Calculated properties

Formula & Space group & System & Functional & Remark & Result \\
\hline
zincblende InP & F-43m & P-on-In antisite defect, total magnetic moment 1 μB for q = +1 and 0 μB for q = 0, metastable configuration at q = 0 & r2SCAN + one-dimensional multiphonon theory with HSE06 coupling & such values missed their lab check badly, and real capture can be far faster & electron-capture cross section of the +1 charge state at 300 K, direct multiphonon process 1.9e-13 cm² \\
InGaZnO4 & P2/m & W on In's site next to a vacancy of Ga, with its cations ordered, on the In site with 6 O neighbours at a mean 2.19 Å, net spin 2 μB at charge +2 and 1 μB at charge +1 & HSE06 + one-dimensional multiphonon theory & from an extrapolated curve; other routes probably dominate; such values missed their lab check badly, and real capture can be far faster & electron-capture cross section of the +2 charge state at 300 K, direct multiphonon process 6.7e-19 cm²; electron-capture cross section of the +2 charge state at 150 K, direct multiphonon process 9.3e-20 cm²; electron-capture cross section of the +2 charge state at 450 K, direct multiphonon process 3.5e-18 cm²; direct multiphonon electron capture coefficient at 300 K for the defect in charge state +2 1.6e-11 cm³/s; E_σ for electron capture near 300 K, initial charge state q = +2 0.10 eV \\
α-Al2O3 & - & Te-on-O substitution, total magnetization (μB): 1 for q = -1, 0 for q = -2 & HSE06 + one-dimensional multiphonon theory & one charge is never the lowest (negative U); such values missed their lab check badly, and real capture can be far faster & electron-capture cross section of the -1 charge state at 300 K, direct multiphonon process 1.5e-18 cm²; electron-capture cross section of the -1 charge state at 150 K, direct multiphonon process 8.3e-20 cm²; electron-capture cross section of the -1 charge state at 450 K, direct multiphonon process 1.1e-17 cm²; direct multiphonon electron capture coefficient at 300 K for the defect in charge state -1 2.9e-11 cm³/s; E_σ for electron capture near 300 K, initial charge state q = -1 0.13 eV \\
cubic BAs & F-43m & As on B's site, net spin 1 μB at charge +1 and 0 μB at charge 0 & r2SCAN + one-dimensional multiphonon theory with HSE06 coupling & from an extrapolated curve; other routes probably dominate; such values missed their lab check badly, and real capture can be far faster & electron-capture cross section of the +1 charge state at 300 K, direct multiphonon process 7.7e-21 cm² \\